Computed values

Calculations on intermetallic Rh2Cu3Zn3 (Pmmm) with r2SCAN yield an ωp (E ∥ a) of 5.4 eV, a Drude plasma frequency along b of 5.0 eV and a Drude plasma energy ħω_p in the c direction of 5.5 eV.